Calculated properties

We ran r²SCAN on rhombohedral MnIr2Ga4 (space group R-3m, rhombohedral) and found that its transverse speed of sound in a polycrystal is 2.251 km/s and its elastic Debye temperature is 304.4 K.

We ran r²SCAN on orthorhombic Mn5Ir (space group Cmmm, orthorhombic) and found that its transverse speed of sound in a polycrystal is 2.798 km/s and its elastic Debye temperature is 381.1 K.